Calculated properties

According to r²SCAN+rVV10, HgITe (C2/m) has an average partial charge on mercury by Bader partitioning of 0.29 e, an average partial charge on tellurium by Bader partitioning of 0.04 e and an average partial charge on iodine by Bader partitioning of -0.33 e.
According to r2SCAN, Ba6InMg5 (Immm) has an average partial charge on barium by Bader partitioning of 0.94 e, an average partial charge on magnesium by Bader partitioning of -0.82 e and an average partial charge on indium by Bader partitioning of -1.56 e.
At the r²SCAN+U level, CuNiAlF6 (P-31c) shows an average partial charge on copper by Bader partitioning of 0.88 e, an average partial charge on nickel by Bader partitioning of 1.47 e, an average partial charge on aluminum by Bader partitioning of 2.63 e and an average partial charge on fluorine by Bader partitioning of -0.83 e.
According to r2SCAN, In2LaPt9 (R-3m) has an average partial charge on lanthanum by Bader partitioning of 1.78 e, an average partial charge on platinum by Bader partitioning of -0.40 e and an average partial charge on indium by Bader partitioning of 0.89 e.
At the r2SCAN level, La2CrRh3As4 (P-4m2) shows an average partial charge on lanthanum by Bader partitioning of 1.58 e, an average partial charge on chromium by Bader partitioning of 0.76 e, an average partial charge on rhodium by Bader partitioning of -0.58 e and an average partial charge on arsenic by Bader partitioning of -0.55 e.
At the r²SCAN+U level, Cl6K2TlU (C2/m) shows an average partial charge on potassium by Bader partitioning of 0.89 e, an average partial charge on thallium by Bader partitioning of 0.76 e, an average partial charge on uranium by Bader partitioning of 2.13 e and an average partial charge on chlorine by Bader partitioning of -0.78 e.
According to r2SCAN, C2NbY2 (C2/c) has an average partial charge on yttrium by Bader partitioning of 1.57 e, an average partial charge on niobium by Bader partitioning of 1.01 e and an average partial charge on carbon by Bader partitioning of -2.07 e.
At the r²SCAN+U level, Li2O6VW (P1) shows an average partial charge on lithium by Bader partitioning of 0.91 e, an average partial charge on vanadium by Bader partitioning of 2.23 e, an average partial charge on tungsten by Bader partitioning of 3.18 e and an average partial charge on oxygen by Bader partitioning of -1.20 e.
According to r²SCAN+rVV10, Br4S9V4 (P4/nmm) has an average partial charge on vanadium by Bader partitioning of 1.51 e, an average partial charge on sulfur by Bader partitioning of -0.43 e and an average partial charge on bromine by Bader partitioning of -0.54 e.
At the r²SCAN+rVV10 level, AgBa2Bi4Zn3 (P-4m2) shows an average partial charge on barium by Bader partitioning of 1.31 e, an average partial charge on silver by Bader partitioning of -0.27 e, an average partial charge on zinc by Bader partitioning of 0.05 e and an average partial charge on bismuth by Bader partitioning of -0.63 e.
According to r²SCAN+U, delta-manganese(II) orthogermanate has an average partial charge on manganese by Bader partitioning of 1.51 e, an average partial charge on germanium by Bader partitioning of 2.49 e and an average partial charge on oxygen by Bader partitioning of -1.38 e.
At the r2SCAN level, Ga3Ge2PtSr3 (P-62m) shows an average partial charge on strontium by Bader partitioning of 1.32 e, an average partial charge on platinum by Bader partitioning of -1.42 e, an average partial charge on gallium by Bader partitioning of 0.01 e and an average partial charge on germanium by Bader partitioning of -1.28 e.
At the r2SCAN level, AlMn2Ta (Fm-3m) shows an average partial charge on manganese by Bader partitioning of -0.46 e, an average partial charge on tantalum by Bader partitioning of 0.30 e and an average partial charge on aluminum by Bader partitioning of 0.63 e.
At the r2SCAN level, AuCo6P4 (P-6m2) shows an average partial charge on cobalt by Bader partitioning of 0.24 e, an average partial charge on gold by Bader partitioning of -0.03 e and an average partial charge on phosphorus by Bader partitioning of -0.35 e.
At the r2SCAN level, AlAu2Sr2 (Fdd2) shows an average partial charge on strontium by Bader partitioning of 1.35 e, an average partial charge on gold by Bader partitioning of -1.84 e and an average partial charge on aluminum by Bader partitioning of 0.98 e.
At the r2SCAN level, FeNi4Cu3 (I4/mmm) shows an average partial charge on iron by Bader partitioning of 0.51 e, an average partial charge on nickel by Bader partitioning of -0.12 e and an average partial charge on copper by Bader partitioning of -0.01 e.